Simulation summary

According to RPBE ΔSCF on r2SCAN+rVV10 geometries, a C atom (bonded to O and 2 C, and to Ru of the surface; C-O 1.39 Å, C-C 1.47 to 1.52 Å, C-surface Ru 2.19 Å) of intact adsorbed hexafluoroacetylacetone (enol) on bare Ru(0001) slab (at a coverage of 0.99/nm²) (remark: its lab check passed, but had no case like this) has a core-level C 1s binding energy (from the Fermi level, calibrated to one measured line) of 285.25 eV.

According to HSE06 ΔSCF on r2SCAN+rVV10 geometries, a C atom (bonded to 2 H, O and C) of intact adsorbed EtOH on OH-terminated m-HfO2(-111) (terminal OH: 2.3 nm⁻², bridging OH: 2.3 nm⁻²) (at a coverage of 0.76/nm²) (remark: its lab check passed, but had no case like this) has a core-level C 1s binding energy (from the vacuum level of the adsorbate-free surface, calibrated to one measured line) of 291.58 eV.

According to PBEsol ΔSCF on r2SCAN+rVV10 geometries, a C atom (in a molecule with no bond to the surface; bonded to 2 O and C) of intact adsorbed acetic acid on hydroxylated alpha-phase Al2O3 (0001) with 15.3 × 10¹⁴ bridging OH groups per cm² (at a coverage of 0.73/nm²) (remark: less sure, as electrons probably drifted into a level that the hole pulls down) has a core-level C 1s binding energy (from the vacuum level of the adsorbate-free surface, calibrated to one measured line) of 293.48 eV.

At the r2SCAN ΔSCF on r2SCAN+rVV10 geometries level, a C atom (bonded to 2 O and C) of intact adsorbed EtCOOH on TiN(100) (clean surface) (at a coverage of 0.86/nm²) (remark: its lab check passed, but had no case like this; at best metastable, as a reacted form is lower) shows a core-level C 1s binding energy (from the Fermi level, calibrated to one measured line) of 287.68 eV.

According to HSE06 ΔSCF on r2SCAN+rVV10 geometries, a C atom (in C3H7ClSi; bonded to 3 H and C) of the adsorbed product of the step O-Si(nPr)Cl2* + H → O-Si(nPr)Cl* + HCl (earlier: Si(nPr)Cl3 binds at O-H and loses Cl as HCl) on hydroxylated α-cristobalite SiO2(101) (single silanols, 4.9 OH/nm²) (at a coverage of 0.61/nm²) (remark: its lab check passed, but had no case like this; the product may have lower forms) has a core-level C 1s binding energy (from the vacuum level of the adsorbate-free surface, calibrated to one measured line) of 290.14 eV.

According to PBEsol ΔSCF on r2SCAN+rVV10 geometries, a C atom (bonded to 2 H, C and S) of intact adsorbed EtSH on amorphous InGaZnO4 with 6.9 OH groups/nm² (at a coverage of 0.86/nm²) (remark: its lab check passed, but had no case like this; one small patch, and a learned potential made the glass; the surface is metastable, as it has a lower form) has a core-level C 1s binding energy (from the vacuum level of the adsorbate-free surface, calibrated to one measured line) of 290.70 eV.

According to r2SCAN ΔSCF on r2SCAN+rVV10 geometries, a C atom (in CH3Ga; bonded to 3 H and Ga) of reacted GaMe3 (split into CH3Ga (on Mo) and 2 × CH3 (on Mo)) on bare Mo(110) slab (at a coverage of 0.89/nm²) (remark: its lab check passed, but had no case like this; other products may be lower) has a core-level C 1s binding energy (from the Fermi level, calibrated to one measured line) of 283.59 eV.

According to PBEsol ΔSCF on r2SCAN+rVV10 geometries, a C atom (bonded to O) of gaseous carbon monoxide (CO) (isolated molecular species) has a core-level C 1s binding energy (from the vacuum level, calibrated to one measured line) of 296.39 eV and a core-level C 1s binding-energy shift (relative to C bonded to 4 H in gaseous CH4) of 5.55 eV.

According to r2SCAN ΔSCF on r2SCAN+rVV10 geometries, a C atom (bonded to 3 F and C) of intact adsorbed CF3COOH on bare Ir(111) slab (at a coverage of 0.98/nm²) (remark: its lab check passed, but had no case like this) has a core-level C 1s binding energy (from the Fermi level, calibrated to one measured line) of 290.94 eV.

At the PBEsol ΔSCF on r2SCAN+rVV10 geometries level, a C atom (in C2H2; bonded to H and C, and to Si of the surface; one of 2 alike) of reacted C2H2 (inserted into a surface Si-Si bond) on 2×1-reconstructed Si(100) slab with both atoms of every dimer singly H-terminated (at a coverage of 0.85/nm²) (remark: other products may be lower; less sure, as electrons probably drifted into a level that the hole pulls down) shows a core-level C 1s binding energy (from the vacuum level of the adsorbate-free surface, calibrated to one measured line) of 288.54 eV.

According to r2SCAN ΔSCF on r2SCAN+rVV10 geometries, a C atom (bonded to 3 H and N) of intact adsorbed MeNH2 on bare Cu(111) slab (at a coverage of 1.14/nm²) (remark: its lab check passed, but had no case like this) has a core-level C 1s binding energy (from the Fermi level, calibrated to one measured line) of 286.00 eV.

At the PBEsol ΔSCF on r2SCAN+rVV10 geometries level, a C atom (in C6H15O3Si; bonded to 3 H and C; one of 3 alike) of the adsorbed product of the step N-H* + Si(OEt)4 → N-Si(OEt)3* + EtOH on β-Si3N4(0001) slab terminated by 6.0 NH2 and 6.0 NH per square nanometer of surface (at a coverage of 0.67/nm²) (remark: its lab check passed, but had no case like this; the product may have lower forms) shows a core-level C 1s binding energy (from the vacuum level of the adsorbate-free surface, calibrated to one measured line) of 289.30 eV.

At the RPBE ΔSCF on r2SCAN+rVV10 geometries level, a C atom (in CO; bonded to O, and to 3 Pt of the surface) of the adsorbed product of the step Mo(CO)6 → Mo(CO)5* + CO* on bare Pt(111) slab (at a coverage of 0.94/nm²) (remark: its lab check passed, but had no case like this; the program warned about the relaxation's electronic state; the product may have lower forms) shows a core-level C 1s binding energy (from the Fermi level, calibrated to one measured line) of 285.67 eV.

According to r2SCAN ΔSCF on r2SCAN+rVV10 geometries, a C atom (bonded to H and 2 C; C-C 1.38 to 1.39 Å) of gaseous benzotriazole (isolated molecule) has a core-level C 1s binding energy (from the vacuum level, calibrated to one measured line) of 290.77 eV, a core-level C 1s binding-energy shift (relative to C bonded to 4 H in gaseous CH4) of -0.07 eV, an initial-state part of the C 1s shift (relative to C bonded to 4 H in gaseous CH4) of 1.39 eV and a final-state (screening) part of the C 1s shift (relative to C bonded to 4 H in gaseous CH4) of -1.46 eV.

According to PBEsol ΔSCF on r2SCAN+rVV10 geometries, a C atom (in CH3; bonded to 3 H, and to 3 Co of the surface) of the adsorbed product of the step SiMe3* → SiMe2* + Me* (earlier: SiMe3(NMe2) dissociates at its bond to NMe2) on bare Co(0001) slab (at a coverage of 1.19/nm²) (remark: its lab check passed, but had no case like this; the product may have lower forms) has a core-level C 1s binding energy (from the Fermi level, calibrated to one measured line) of 284.03 eV.

At the HSE06 ΔSCF on r2SCAN+rVV10 geometries level, a C atom (bonded to 3 H and C; one of 4 alike) of gaseous diisopropylzinc (Zn(iPr)2) (isolated molecular species) (remark: its lab check passed, but lacked some of these elements) shows a core-level C 1s binding energy (from the vacuum level, calibrated to one measured line) of 290.23 eV and a core-level C 1s binding-energy shift (relative to C bonded to 4 H in gaseous CH4) of -0.61 eV.